Calculated properties

Task: estimate the PBE0-D3(BJ)/SMD//B3LYP-D4 result for the aqueous cleavage of the Si-N bond of Si(CH3)(OH)2-NHSiH3 (a cluster model of SiCN) by H3PO4 with H3O⁺ (3 further explicit waters, etchant at 1 mol/L, its parts already together, associative path) (remark: this method missed its lab check; ωB97M-V's Si-N barriers are far below those from measured etch rates).
Answer: Gibbs energy barrier at 25 °C (largest rise from the reactants or any minimum reached first) 40.2 kJ/mol and log10 of the Eyring rate per bond in s⁻¹ (25 °C, 1 mol/L of preassociated etchant) 5.8

Task: estimate the r2SCAN on HSE06 geometries result for the Zr-Sn pair (ZrHf–SnHf) in monoclinic hafnium dioxide (charge -1, spin 1/2, about C1 symmetry, nucleus: O with 1 Zr at 2.02 Å, 1 Hf at 2.10 Å and 1 Sn at 2.10 Å, 2.1 Å from the atom with the most spin) (remark: this charge is never the stable one; in a test radical the isotropic part was over 25% off the all-electron value).
Answer: isotropic ¹⁷O hyperfine coupling a -76.7 MHz and axial ¹⁷O hyperfine coupling b (A∥ = a + 2b) -8.98 MHz

Q: What does DLPNO-CCSD(T)/CBS//B3LYP-D4 plus ωB97M-V/SMD solvation give for aqueous-phase Si–N bond breaking by HF in silicon nitride modeled by the Si(OH)3-NHSiH3 cluster (1 additional explicit water molecule(s), etchant 1 mol/L, associative pathway) (remark: this method missed its lab check; the change with temperature is unreliable; ωB97M-V's Si-N barriers are far below those from measured etch rates)?
A: The log10 of the Eyring rate per bond in s⁻¹ (80 °C, 1 mol/L of etchant) is 1.1.

Task: estimate the PBEsol at r2SCAN's lattice result for the N-B pair (NO–BMg) in magnesia (charge 0, Cs symmetry, local vibrational mode: the 3rd highest of 4) (remark: its lab check passed, but had no case like this).
Answer: harmonic wavenumber 804 cm-1